Calculated properties

HfO2(001) (monoclinic, aminated, 3.8 bridging NH2 + 3.8 bridging OH per nm²), surface Hf atom (bonded to 5 O and N, and to F of the adsorbate; 1.1 Å below the adsorbate-free surface's top heavy atom; one of 2 alike) beside reacted hexafluorobutadiene (split into C4F5 (on O) and F (on Hf)), coverage 0.95 × 10¹⁴ cm⁻²; r2SCAN ΔSCF on r2SCAN+rVV10 geometries (remark: its lab check passed, but had no case like this; the surface is metastable, as it has a lower form; other products may be lower; less sure for a transition metal in a compound); Hf 4f7/2 CLS relative to the substrate component: -0.20 eV; Hf 4f7/2 BE shift from the substrate line (initial-state part only): -0.32 eV; Hf 4f7/2 XPS shift due to final-state effects, measured from the substrate's own peak: 0.12 eV